Computed values

## Ir₃Co [#221], lattice fixed to that of Ir₃Rh
r2SCAN meta-GGA results
mean nearest-neighbour distance: 2.710 angstrom
average distance from the Co site to its 12 nearest neighbors: 2.710 angstrom

## MoTaC₂ [#194], lattice fixed to that of MoVC₂
r2SCAN meta-GGA results
mean nearest-neighbour distance: 2.139 angstrom
average distance from the Ta site to its 6 nearest neighbors: 2.180 angstrom